DFT results

## Nb13In3 in Fm-3
r2SCAN meta-GGA results
atomic volume: 18.6 Å3/atom

## Mg₂GaCr₃S₈ in R-3m
r2SCAN meta-GGA results
K_0: 87 GPa

## Cu₂CdSnTe₂S₂ in C2
HSE06 hybrid DFT results
computed smallest valence-to-conduction band separation at the same k-point: 0.97 eV
crystal density: 5.48 g/cm3
energy above the convex hull of competing phases: 26 meV atom⁻¹

## LiMnP2O7 in P21, element: P, hole: whole
r2SCAN meta-GGA results
energy separation from the first inflection point to the first maximum: 0.9 eV

## 1:2 ordered perovskite Ba₃MgNb₂O₉
r2SCAN meta-GGA results
electronic contribution to the dielectric constant from r2SCAN: 4.49

## Ga₄Se₃ in Pnnm, temperature: 300, bands: hse06, carriers: holes, doping: 19
strained cells' levels (r2SCAN, without spin-orbit coupling) results
valence-band deformation potential: 3.0 eV

## Ni₂Mn₃O₈ in Pmn2₁
a learned potential, harmonic, on a structure that the potential relaxed and DFT didn't results
wavenumber of the lowest-lying q = 0 optical phonon computed with an ML potential (negative for an unstable mode): 66 cm^-1
MLIP highest zone-center phonon frequency without the non-analytical correction: 722 cm^-1
MLIP-predicted frequency of the softest cell-doubling mode (negative for an unstable mode): 44 cm^-1
most negative phonon frequency (MLIP, 0 if no imaginary modes): 0 cm^-1
highest phonon wavenumber calculated with a machine-learning force field: 729 cm^-1
⟨ω_ph⟩ (ML potential): 411 cm^-1

## Zn₂OS in I-42d
r2SCAN meta-GGA results
atomic volume: 15.2 Å3/atom